[TASK] vacant Si site near the SiO2/4H-SiC interface, SiO2 on both polar faces, 3.2 Å deep in 4H-SiC, interface 1, Si-face (0001) 4H-SiC/SiO2 (remark: one site in one model; shallow levels aren't counted; the defect moves or rebonds away from this site): favored charge state with the Fermi energy at the 4H-SiC VBM = 2 e, stable charge state at the CBM of 4H-SiC = -4 e